Computed values

Cu0.9Ag0.1AlO2 [R-3m], random mixed crystal | HSE06 | theoretical band gap with spin-orbit coupling 3.35 eV
AgSc0.267In0.733O2 [R-3m], random mixed crystal | HSE06 | theoretical band gap with spin-orbit coupling 2.14 eV | theoretical gap bowing 0.11 eV
LaY0.125In0.875O3 [Pnma], random alloy | HSE06 | theoretical band gap with spin-orbit coupling 4.58 eV | theoretical gap bowing -0.02 eV
GaAs0.111Sb0.889 [F-43m], random mixed crystal | HSE06 | theoretical band gap with spin-orbit coupling 0.62 eV | theoretical gap bowing 1.18 eV
Mg0.255Pb0.745S [Fm-3m], random mixed crystal | HSE06 | theoretical band gap with spin-orbit coupling 1.15 eV
Ba4Nb0.75Ta1.25O9 [P63/m], random mixed crystal | HSE06 | theoretical band gap with spin-orbit coupling 5.36 eV | theoretical gap bowing 0.36 eV
Ca2Ge0.875Si0.125O4 [Pnma], random alloy | HSE06 | theoretical band gap with spin-orbit coupling 5.47 eV | theoretical least direct gap 5.67 eV | theoretical gap bowing 0.46 eV
Mg0.636Pb0.364S [Fm-3m], random mixed crystal | HSE06 | theoretical band gap with spin-orbit coupling 1.95 eV